| formula | symmetry | system | functional | remark | result |
|---|---|---|---|---|---|
| Ca3 F8 Pb1 | Cmmm | Cl_F (next to 3 Ca, 6 F and 1 Pb), 1/16 substitution | optB88-vdW | doubtful: it includes the strain energy of another functional's geometry | substitutional energy 3.19 eV |
| low-temperature Mn4Al11 | - | Co_Mn (site 1 of 2), 1/8 substitution | PBE | - | substitutional energy -0.37 eV |
| In4PAsSb2 | Cm | Si substituting for Sb (site 2 of 2), under +3% of biaxial strain in the (001) plane (on the ordered crystal's own axes), 25% Si | PBE+D3 | - | DOS within ~0.4 eV of EF 0.174 states/eV per atom |
| Ag3In | P-3m1 | neutral Ag vacancy (next to 12 Ag), 36-atom cell | r2SCAN | doubtful | DOS within ~0.4 eV of EF 0.278 states/eV per atom |
| B1 hafnium nitride(001) surface | - | 9.0-Å-thick slab | PBE | - | DOS within ~0.2 eV of EF 0.440 states/eV per atom |
| Pt3Bi2S2 | I213 | Br substituting for S, 1 in 8 | PBE | - | substitutional energy 0.93 eV |
| Mo2SSe2Te | P21/m | sheet, 2 layers | r2SCAN | - | hole effective mass mh* harmonically averaged over directions 1.827 m₀ |
| Hf1 Mo1 N2 | P-6m2 | B_N, 1/18 substitution | PBEsol | - | a 2.933 Å; c 5.791 Å; average bond length at the dopant site (6 nearest neighbors) 2.251 Å; ΔV_atom/V_atom 0.741 % |